transition-state theory on r2SCAN+rVV10 (no better than guessing on published processes) run on bare Ru(0001) relative to amorphous Al₂O₃ carrying F at 7.2 nm⁻², initial uptake of (1-ethyl-1,4-cyclohexadiene)(ethylbenzene)ruthenium with no inhibitor, precursor supplied at 10 Pa (remark: this method missed its lab check on sticking probabilities; first steps on ideal surfaces, not a film's selectivity; one patch of a glass that a learned potential made; the slab has a lower form; this approach missed its lab check on selectivity; uptake on Ru(0001) may be too high; uptake on fluorinated Al2O3 is rough) finished: log10 of the uptake rate on Ru(0001) over that on fluorinated Al2O3 (250 °C) = 13.0, log10 of the uptake rate on Ru(0001) over that on fluorinated Al2O3 (350 °C) = 11.4
transition-state theory on optB88-vdW//r2SCAN+rVV10 run on W(110) (clean surface), reaction Mo(PhEt)2 → C16H19Mo* + H* (by C-H scission; Mo(PhEt)2 = bis(ethylbenzene)molybdenum) at a full inhibitor layer of butanethiol (bound by BuSH → C4H9S* + ½ H2; 6.1 per nm²), 10 Pa gas pressure, 1.48 nm² cell (remark: not checked against measurements; a structure isn't fully relaxed; from a constrained structure, not a true saddle; the final products' energy is unknown; the inhibitors move aside, over an unknown barrier; with estimated vibrations) finished: log10 of the net rate per site in s⁻¹, ignoring competing reactions (150 °C) = -70.3, log10 of the net rate per site in s⁻¹, ignoring competing reactions (250 °C) = -57.4, log10 of the net rate per site in s⁻¹, ignoring competing reactions (350 °C) = -48.7
r2SCAN+rVV10 run on model Ru native oxide: disordered RuO₂ overlayer on Ru(0001), 3.8 OH per nm², tetrakis(dimethylamido)hafnium adsorbed on a full inhibitor layer of bis(dimethylamino)dimethylsilane (bound by SiMe2(NMe2)2 + H* → SiC4H12N* + C2H7N; 1.9 per nm²), lateral cell area: 1.57 nm² (remark: not checked against measurements; a surface atom is drawn up, over an unknown barrier; includes a rearrangement of the surface; one patch of a glass that a learned potential made) finished: molecular adsorption energy (negative if bound) = -1.13 eV
r2SCAN+rVV10 run on amorphous SiO₂ with adsorbed O-Co(C₅H₅)* (OH density 4.1 per nm²) from the reaction of cobaltocene (CoCp2) with O-H* that releases cyclopentadiene, H2 adsorbed, lateral cell area: 1.45 nm² (remark: one patch of a glass that a learned potential made; the precursor's own reaction is doubtful; the slab has a lower form) finished: shortest distance from the molecule's H to the surface's Co = 1.60 Å, elongation of the molecule's most stretched H-H bond on adsorption = 14 %, net Bader charge of the adsorbed molecule = 0.00 e
r2SCAN+rVV10 run on TiN(100) (clean surface), reaction Ru(EtCp)(NC4H4) → Ru(EtCp)* + NC4H4* (Ru(EtCp)(NC4H4) = (ethylcyclopentadienyl)(pyrrolyl)ruthenium) at a full inhibitor layer of butanethiol (bound by BuSH → C4H9S* + ½ H2; 5.6 per nm²), less one molecule per cell,, lateral cell area: 1.78 nm² (remark: not checked against measurements; from a constrained structure, not a true saddle; the reference layer relaxed to a lower form) finished: transition-state energy (relative to the separated reactants) = 4.03 eV, activation barrier (from the adsorbed state) = 4.59 eV, shift of the transition-state energy by the inhibitor (inhibited less uninhibited surface, each at its best site) = 4.57 eV
rev-vdW-DF2//r2SCAN+rVV10 run on bare Cu(111), reaction Ta(NtBu)(NMe2)3 → C10H26N4Ta* + H* (by C-H scission; Ta(NtBu)(NMe2)3 = (tert-butylimido)tris(dimethylamido)tantalum) at a full inhibitor layer of butanethiol (bound by BuSH → C4H9S* + ½ H2; 6.1 per nm²), less one molecule per cell,, 1.48 nm² cell (remark: not checked against measurements; a product has no bond to the surface, and might desorb; a surface atom is drawn up, over an unknown barrier) finished: reaction energy (from the separated reactants to the adsorbed products) = 1.16 eV
optB88-vdW//r2SCAN+rVV10 run on O-Ru(dmpd)*-decorated amorphous Ta₂O₅ (4.7 OH per nm²), made by O-H* + Ru(dmpd)2 → O-Ru(dmpd)* + Hdmpd, H2 adsorbed, lateral cell area: 1.27 nm² (remark: not checked against measurements; one patch of a glass that a learned potential made; the precursor's own reaction is doubtful; the reference surface relaxed to a lower form; the slab has a lower form) finished: molecular adsorption energy (negative if bound) = -0.35 eV
transition-state theory on rev-vdW-DF2//r2SCAN+rVV10 (no better than guessing on published processes) run on bare Mo(110) surface relative to amorphous SiO₂ with 4.1 OH nm⁻², initial uptake of bis(acetylacetonato)dicarbonylruthenium with no inhibitor, precursor supplied at 10 Pa (remark: this method missed its lab check on sticking probabilities; first steps on ideal surfaces, not a film's selectivity; one patch of a glass that a learned potential made; the limits are for a further step that takes 1 s or no time; the slab has a lower form; this approach missed its lab check on selectivity; uptake on Mo(110) may be too high; uptake on SiO2 is rough) finished: lower limit of log10 of the uptake rate on Mo(110) over that on SiO2 (150 °C) = 6.8, upper limit of log10 of the uptake rate on Mo(110) over that on SiO2 (150 °C) = 12.8
transition-state theory on optB88-vdW//r2SCAN+rVV10 run on bare Ta(110), MoCl5 adsorbed on a full inhibitor layer of aniline (bound by aniline → C6H6N* + ½ H2; 2.4 per nm²), 1.23 nm² cell, gas at 10 Pa (remark: not checked against measurements; the adsorbed precursor is ionized, so this holds only at about one per cell; with estimated vibrations) finished: log10 of the equilibrium fractional coverage by the intact molecule, ignoring reactions (400 °C) = 0.0
r2SCAN+rVV10 run on amorphous InGaZnO₄ surface bearing 6.9 OH groups per nm², reaction Ru(PhEt)(Et-chd) → Ru(PhEt)* + Et-chd (Ru(PhEt)(Et-chd) = (1-ethyl-1,4-cyclohexadiene)(ethylbenzene)ruthenium), lateral cell area: 1.16 nm² (remark: one patch of a glass that a learned potential made; the slab has a lower form) finished: length of the new Ru-O bond in the product = 1.94 Å
transition-state theory on r2SCAN+rVV10 run on bare Co(0001), reaction RuCp2 → C10H9Ru* + H* (by C-H scission; RuCp2 = bis(cyclopentadienyl)ruthenium), 0.84 nm² cell, gas at 10 Pa (remark: this method missed its lab check on sticking probabilities; a higher saddle may lie on the way; assumes that the H is carried off; crowded by its periodic images; the adsorbed molecule has a nearly broken bond; with estimated vibrations) finished: log10 of the net rate per site in s⁻¹, ignoring competing reactions (150 °C) = 2.0, log10 of the net rate per site in s⁻¹, ignoring competing reactions (250 °C) = 3.7, log10 of the net rate per site in s⁻¹, ignoring competing reactions (350 °C) = 4.1, log10 of the net rate per site in s⁻¹, ignoring competing reactions (450 °C) = 4.0
r2SCAN+rVV10 run on amorphous HfO₂ surface bearing 6.7 OH groups per nm², reaction acetone → C3H5O* + H* (as an enolate), lateral cell area: 1.19 nm² (remark: not checked against measurements; one patch of a glass that a learned potential made) finished: reaction energy (from the separated reactants to the adsorbed products, with the surface annealed) = -0.63 eV